Ba7Si16Sr in Pm; vdW-DF3-opt1 (remark: doubtful: it includes the strain energy of another functional's geometry); mixing enthalpy with respect to Pnma BaSi2 and Pnma SrSi2 -1.683 meV atom⁻¹